DFT results

orthorhombic zinc tin nitride (Pna2$_1$, no. 33), (110) face | DFT-r2SCAN | surface energy: 1.56 J m-2
MgMn$_6$Sn$_6$ (P6/mmm, no. 191), (0001) face | DFT-r2SCAN | surface energy: 0.79 J m-2
Rb2WO4 (C2/m), (20-1) surface | r2SCAN+rVV10 | surface energy: 0.30 J m-2
La2InGe2 (P4/mbm), (110) surface | r2SCAN+rVV10 | surface energy: 1.06 J m-2
SrMgCrF7 (P21/c), (110) surface | r2SCAN+U | surface energy: 0.58 J m-2
BiMgO3 (P21/c), (010) surface | DFT-r2SCAN | surface energy: 0.63 J m-2
CaAg2Zn3 (P6/mmm), (11-20) surface | DFT-r2SCAN | surface energy: 0.96 J m-2
Fe$_3$ScSi$_2$ (P6/mmm, no. 191), (21$\bar{3}$0) face | DFT-r2SCAN | surface energy: 2.34 J m-2
Ag2HgSiSe2S2 (C2), (20-1) surface | r2SCAN+rVV10 (remark: perhaps lowered by a distortion) | surface energy: 0.46 J m-2
antiperovskite InNTi$_3$, (211) face | DFT-PBEsol | surface energy: 2.24 J m-2
Ba$_4$Nb$_{25}$O$_{40}$ (P2/m, no. 10), (001) face | DFT-PBEsol | surface energy: 0.71 J m-2
In$_4$LaNi (Cmcm, no. 63), (112) face, spin polarization neglected | r2SCAN+rVV10 | surface energy: 1.03 J m-2
AlGdNi (P$\bar{6}$2m, no. 189), (10$\bar{1}$0) face | DFT-r2SCAN | surface energy: 1.48 J m-2
CaO$_6$Sr$_2$W (P2$_1$/c, no. 14), (10$\bar{1}$) face | r2SCAN+rVV10 | surface energy: 1.37 J m-2
As$_2$Ga$_2$Rb$_3$ (R$\bar{3}$m, no. 166), (11$\bar{2}$3) face | r2SCAN+rVV10 | surface energy: 0.14 J m-2
dilead trioxide (Pb$_2$O$_3$) (P2$_1$/c, no. 14), (10$\bar{1}$) face | DFT-r2SCAN | surface energy: 0.54 J m-2
Cd$_2$PbRh (Fm$\bar{3}$m, no. 225), (111) face | DFT-r2SCAN (remark: perhaps lowered by a distortion) | surface energy: 0.17 J m-2
Hf$_7$O$_{16}$Sr$_2$ (R$\bar{3}$, no. 148), (11$\bar{2}$3) face | DFT-r2SCAN | surface energy: 1.00 J m-2
Ti2NbBi (P42/mmc), (212) surface | DFT-r2SCAN | surface energy: 1.49 J m-2
Ge$_5$Te$_6$ (C2/c, no. 15), (001) face | DFT-r2SCAN | surface energy: 0.12 J m-2
Ru3Rh (P63/mmc), (10-11) surface | DFT-r2SCAN | surface energy: 3.12 J m-2
Sc3AgGa2 (P-3m1), (01-12) surface | DFT-r2SCAN | surface energy: 1.39 J m-2
BGa$_3$N$_4$ (Cm, no. 8), (11$\bar{1}$) face | DFT-r2SCAN | surface energy: 1.39 J m-2
1T-platinum(IV) selenide (P$\bar{3}$m1, no. 164), (0001) face | r2SCAN+rVV10 | surface energy: 0.20 J m-2
NiSn$_3$Sr (I4mm, no. 107), (112) face, spin polarization neglected | DFT-r2SCAN | surface energy: 0.66 J m-2
ReV$_3$ (Fm$\bar{3}$m, no. 225), (100) face | DFT-r2SCAN | surface energy: 3.54 J m-2
CaIn$_4$Ir (Pmma, no. 51), (001) face | DFT-r2SCAN | surface energy: 0.93 J m-2
SrGa4O7 (C2/c), (201) surface | DFT-r2SCAN | surface energy: 1.20 J m-2
Al$_8$Mn$_4$Tb (I4/mmm, no. 139), (101) face | DFT-r2SCAN | surface energy: 1.64 J m-2
Ga$_2$O$_4$Ra (P6$_3$, no. 173), (10$\bar{1}$0) face | DFT-r2SCAN (remark: perhaps lowered by a distortion) | surface energy: 1.25 J m-2
BiScSe (P4/nmm), (110) surface | DFT-r2SCAN | surface energy: 0.39 J m-2
Ag$_6$F$_{12}$V (R$\bar{3}$, no. 148), (11$\bar{2}$0) face | DFT-r2SCAN | surface energy: 0.28 J m-2